Calculations on BaNbBiO6 (P312) with AM05 yield a calculated bandgap energy of 1.07 eV.